Computed values

r²SCAN+rVV10 gives TaMoSe4 (P-6m2) a nearest neighbours (Mo–Se) of 2.54 Å and a nearest neighbours (Ta–Se) of 2.58 Å.

DFT-r2SCAN gives NiSnSb (Pmn21) a nearest neighbours (Ni–Sb) of 2.53 Å and a nearest neighbours (Ni–Sn) of 2.58 Å.

DFT-r2SCAN gives Ba2O2F2 (P21/c, monoclinic) a nearest neighbours (O–O) of 1.49 Å and a nearest neighbours (Ba–F) of 2.60 Å.

DFT-r2SCAN gives AlAu6Ba12 (Im-3, cubic) a nearest neighbours (Au–Au) of 2.92 Å, a nearest neighbours (Ba–Au) of 3.23 Å and a nearest neighbours (Ba–Al) of 4.05 Å.

DFT-r2SCAN predicts that ZnLaCa2 (I4/mmm, tetragonal) has a nearest neighbours (La–Zn) of 3.14 Å, a nearest neighbours (Ca–Zn) of 3.23 Å and a nearest neighbours (Ca–Ca) of 3.77 Å.

DFT-r2SCAN predicts that AuLi3 (Fm-3m, cubic) has a nearest neighbours (Li–Au) of 2.71 Å and a nearest neighbours (Li–Li) of 2.71 Å.

DFT-r2SCAN gives NiY4Te (Pnma, orthorhombic) a nearest neighbours (Y–Ni) of 2.81 Å and a nearest neighbours (Y–Te) of 3.17 Å.

r²SCAN+rVV10 predicts that C26H22N4O6 (P-1, triclinic) has a nearest neighbours (H–O) of 0.98 Å, a nearest neighbours (C–H) of 1.08 Å, a nearest neighbours (C–N) of 1.33 Å and a nearest neighbours (C–O) of 1.36 Å.

DFT-r2SCAN predicts that La3RuRh (P21/c) has a nearest neighbours (La–Ru) of 2.72 Å and a nearest neighbours (La–Rh) of 2.92 Å.

DFT-r2SCAN gives RuFeBaP2 (I-4m2, tetragonal) a nearest neighbours (Fe–P) of 2.30 Å, a nearest neighbours (Ru–P) of 2.30 Å and a nearest neighbours (Ba–P) of 3.39 Å.

DFT-r2SCAN gives Ti3AlN4 (Pm-3m, cubic) a nearest neighbours (Al–N) of 2.10 Å and a nearest neighbours (Ti–N) of 2.10 Å.

DFT-r2SCAN gives Co5Fe (C2/m, monoclinic) a nearest neighbours (Co–Co) of 2.48 Å and a nearest neighbours (Fe–Co) of 2.49 Å.